[DFT (PBEsol)] intermetallic Y2RuNiZn [Imm2, no. 44], (001) plane strained biaxially by +2%, remaining dimensions unchanged (remark: without LO-TO splitting): top zone-centre optical mode = 190 1/cm
[GFN1-xTB (tight binding)] beryllium zinc selenide Be3ZnSe4 [P-43m, no. 215], +1% equibiaxial strain in (110): mean atomic volume = 19 A^3/atom
[DFT (r2SCAN)] In2SnBr2I2 [C2/m, no. 12]: mean atomic volume = 38 A^3/atom
[DFT (PBEsol)] NbTiMo2 [Imm2]: frequency of the lowest Γ-point optical mode (negative values denote imaginary frequencies) = 174.9 1/cm, electron-phonon coupling parameter = 0.434, mean free path of electrons at room temperature = 7.440 nm